With r²SCAN, we obtain for Co(Fe) in FeZnSn2O6 (R3, No. 146) (1 in every 4 substituted) (remark: doubtful: the cells may differ in a second way, such as a distortion that only some of them made, so their differences needn't come from the stated change) a density of states N(E) averaged over approximately EF ± 0.4 eV of 0.121 states/eV per atom, a spin polarisation of the electronic states near the Fermi level of -90.55 %, a total magnetic moment per cell of 15.22 μ_B and a maximum local spin moment of 3.561 μ_B.
Calculations on neutral V(Si) (4-fold site) in Ca2Ni4InSi3 (P-4m2, No. 115) (30 atoms/cell) with r²SCAN yield a density of states N(E) averaged over approximately EF ± 0.4 eV of 0.556 states/eV per atom.
With SOGGA, we obtain for ScRhAu2 (I4/mmm) a density of states N(E) averaged over approximately EF ± 0.4 eV of 0.536 states/eV per atom.
Calculations on Be(Ru) in orthorhombic ruthenium diboride (1 in every 8 substituted) with TM yield a density of states N(E) averaged over approximately EF ± 0.4 eV of 0.244 states/eV per atom.
With HSE, we obtain for Hf15B3C2N10 (Cm, No. 8) (large pair separation) a density of states N(E) averaged over approximately EF ± 0.4 eV of 0.181 states/eV per atom.
Calculations on CoSeS (P2_13, No. 198) with PBEsol+SOC yield a density of states N(E) averaged over approximately EF ± 0.4 eV of 0.763 states/eV per atom.
Calculations on Pd(Cu) in AuCu2InSn4 (P-3m1, No. 164) (1 in every 8 substituted) with SCAN yield a density of states N(E) averaged over approximately EF ± 0.4 eV of 0.405 states/eV per atom.
With HSE, we obtain for Ti(V) (site 2 of 2) in V3Mo5 (P4/mmm, No. 123) (Ti doping level: 8.33%) a density of states N(E) averaged over approximately EF ± 0.4 eV of 0.521 states/eV per atom.
With GGA-PBEsol, we obtain for TaNbAsP (Cm, No. 8) a density of states N(E) averaged over approximately EF ± 0.4 eV of 0.220 states/eV per atom and a mixing enthalpy with respect to Cm Nb2AsP and Cm Ta2AsP of -0.553 meV/atom.
Calculations on Pb substituting for Sn (site 1 of 3) in Ca2IrPd3Sn4 (P-4m2) (1 in 16) with GGA-PBEsol yield a density of states N(E) averaged over approximately EF ± 0.4 eV of 0.462 states/eV per atom.
With DFT-LDA, we obtain for Zr2Ti2VC5 (R-3m, No. 166) a density of states N(E) averaged over approximately EF ± 0.4 eV of 0.272 states/eV per atom.
With HSE, we obtain for Nb substituting for V (next to 8 Pd and 4 V) in V3Pd5 (Cmmm) (1 in 12) a density of states N(E) averaged over approximately EF ± 0.4 eV of 0.703 states/eV per atom.
Calculations on Si(Fe) in iron monoboride (Cmcm, No. 63) (1 in every 12 substituted) with GGA-PBEsol yield a density of states N(E) averaged over approximately EF ± 0.4 eV of 0.661 states/eV per atom, a spin polarisation of the electronic states near the Fermi level of -33.04 %, a total magnetic moment per cell of 7.409 μ_B and a maximum local spin moment of 0.983 μ_B.
With r²SCAN, we obtain for neutral V(Nb) (site 5 of 6) in Nb10Ga3Sn3 (P1, No. 1) (32 atoms/cell) a density of states N(E) averaged over approximately EF ± 0.4 eV of 0.586 states/eV per atom.
With r²SCAN, we obtain for TaFe (Pm-3m, No. 221) a density of states N(E) averaged over approximately EF ± 0.4 eV of 0.688 states/eV per atom, a spin polarisation of the electronic states near the Fermi level of 51.51 % and a maximum local spin moment of 1.578 μ_B.
With GGA-PBEsol, we obtain for Ga(Ge) in Ti4Co7Ge6 (Im-3m, No. 229) (1 in every 12 substituted) a density of states N(E) averaged over approximately EF ± 0.4 eV of 0.706 states/eV per atom.